First-principles data

[r2SCAN+U] doubly ordered perovskite NaYNiWO6: elastic constant C44 = 74.3 GPa, elastic constant C55 = 70.4 GPa, elastic constant C66 = 78.3 GPa, elastic constant C15 = 4.8 GPa, elastic constant C25 = -2.4 GPa, elastic constant C35 = 11.5 GPa
[DFT (r2SCAN)] Cu2ScO4 (space group I4_1/a): elastic constant C16 = 23.6 GPa
[r2SCAN+rVV10] C11H14ClNO2 (space group P2_1): elastic constant C11 = 19.0 GPa, elastic constant C12 = 6.5 GPa, elastic constant C13 = 10.1 GPa, elastic constant C22 = 27.0 GPa, elastic constant C23 = 7.9 GPa, elastic constant C33 = 16.8 GPa
[DFT (r2SCAN)] CaIr2ZnSi (space group P4/nmm): elastic constant C11 = 225 GPa, elastic constant C12 = 101 GPa, elastic constant C13 = 123 GPa, elastic constant C33 = 220 GPa, elastic constant C44 = 54.7 GPa, elastic constant C66 = 82.1 GPa
[DFT (r2SCAN)] AgPd(CO3)2 (space group P-1): elastic constant C45 = 0.4 GPa, elastic constant C46 = -1.4 GPa, elastic constant C56 = -11.2 GPa
[r2SCAN+rVV10] SrZnSb (space group C2/m): elastic constant C44 = 8.5 GPa, elastic constant C55 = 20.6 GPa, elastic constant C66 = 29.1 GPa, elastic constant C15 = -3.8 GPa, elastic constant C25 = -3.4 GPa, elastic constant C35 = 0.2 GPa
[DFT (r2SCAN)] palladium(III) oxide (space group C2/m): elastic constant C11 = 265 GPa, elastic constant C12 = 114 GPa, elastic constant C13 = 117 GPa, elastic constant C22 = 318 GPa, elastic constant C23 = 157 GPa, elastic constant C33 = 311 GPa
[DFT (r2SCAN)] CaLa7Sc8O24 (space group Pm): elastic constant C44 = 84.3 GPa, elastic constant C55 = 65.8 GPa, elastic constant C66 = 84.0 GPa, elastic constant C15 = 7.2 GPa, elastic constant C25 = 4.3 GPa, elastic constant C35 = 6.8 GPa